{"formula": "CsCaSb", "sg": "P4/nmm", "xc": "r2SCAN+rVV10", "effective mass of electrons [m_e]": 0.51}